Calculated properties

## ordered InGaS2.5Se0.5(100) surface (C2), 13.9 Å thick film
r2SCAN+SOC results
remark: doubtful: it includes the strain energy of another functional's geometry
surface energy: 0.15 J/m²

## RuCo5Al6(010) surface (Cmmm), 18.1 Å thick film
SevenNet-0 (machine-learned potential) results
surface energy: 2.15 J/m²